Simulation summary

PtTe (R-3m) / HSE06 / density of states within about 0.4 eV of the Fermi level 0.378 states/eV per atom
CrTi2MoN4 (P3m1) / LDA (remark: doubtful: the average over energy may be far from the value at the Fermi level itself, and can even change the other way) / density of states within about 0.2 eV of the Fermi level 0.639 states/eV per atom
Ti3GaC (Pm-3m), neutral Ga self-interstitial, 40-atom cell, from the pure elements / PBEsol / defect formation energy 3.79 eV
NbPt2Pd6(001) slab (C2/m), 5.9 Å film / r2SCAN / density of states within about 0.2 eV of the Fermi level 0.909 states/eV per atom
Nb2Ru (P-3m1) / PBEsol / elastic constant C33 342.8 GPa / elastic constant C44 119.1 GPa / Poisson's ratio (Hill average) 0.319 / longitudinal speed of sound in a polycrystal 6.070 km/s / transverse speed of sound in a polycrystal 3.132 km/s / elastic Debye temperature 414.3 K
Au3TaSe4 (P-43m) / PBEsol (remark: doubtful) / static permittivity 9.3
MgTi2C (P63/mmc), (11-20) surface, 7.7 Å film / r2SCAN / density of states within about 0.2 eV of the Fermi level 0.850 states/eV per atom
Mo6PtAl (P-4m2), neutral vacant Pt site, 32-atom cell / PBEsol / density of states within about 0.4 eV of the Fermi level 0.734 states/eV per atom
ordered CoAs0.25Sb0.75 (Pmm2), neutral As self-interstitial, 32-atom cell / HSE06 (remark: doubtful: a label or description may not fit the structure that was computed) / density of states within about 0.4 eV of the Fermi level 0.427 states/eV per atom
TlAuI6(100) slab (C2/m), 21.6 Å film / HSE06 / electron affinity 4.40 eV
Zr2PtNi2 (P4/mbm) / r2SCAN / lattice constant a 6.900 Å / lattice constant c 3.305 Å / density 10.45 g/cm³ / mean distance to the nearest neighbour 2.533 Å / shortest distance between two atoms 2.424 Å
AgLuTe2 (P-3m1) / SCAN+rVV10 / volume 27.1 Å³/atom
Hf5ZrV2N8 (P4mm) / PBEsol+DMFT / largest lasting moment of a d shell in the paramagnet 1.699 μB / largest instantaneous moment of a d shell 2.267 μB
MgLa2Ir3Ge4 (C222), Ga substituting for Ge (site 1 of 3), 1 in 12 / HSE06 / density of states within about 0.4 eV of the Fermi level 0.457 states/eV per atom
LiCN (Pnma), (110) surface, 10.1 Å film / HSE06 / calculated band gap 7.07 eV
RbK3Na2Bi2 (P3m1), neutral vacant K site (next to 4 Bi, 3 K, 3 Na and 1 Rb), 32-atom cell / r2SCAN / mean outward shift of the defect site's first shell of neighbours -0.147 Å / largest shift of a host atom 0.511 Å
C11b molybdenum digermanide, substitutional Pb on the Ge site, 1 in 18 / PBEsol (remark: doubtful: the average over energy may be far from the value at the Fermi level itself, and can even change the other way) / density of states within about 0.4 eV of the Fermi level 0.268 states/eV per atom
cadmium gallate (Ama2), substitutional N on the O site (site 1 of 3), 1 in 24 / LDA / net spin moment of the cell 1 μB / largest spin moment on one atom 0.732 μB
LiLuSTe (P3m1), substitutional I on the Te site, 1 in 9 / DD-RSH-CAM / calculated widest gap near the Fermi level 2.329 eV / largest spin moment on one atom 0.081 μB
CrMoCN(11-20) slab (P3m1), 4.2 Å film / PBEsol / work function 4.25 eV
MgZn2O3 (Amm2), neutral vacant Mg site (site 2 of 2), 24-atom cell, from the pure elements / MS-PBEl (remark: doubtful: it includes the strain energy of another functional's geometry) / defect formation energy 7.42 eV
HfTa2Nb2(10-11) slab (R-3m), 11.7 Å film / WC / surface energy 2.67 J/m2
Cs2HfCl4Br2 (C2/m) / LDA / calculated band gap 3.57 eV
ordered Hf0.4Zr0.6N (I4/mmm) / HSE06 / density of states within about 0.2 eV of the Fermi level 0.279 states/eV per atom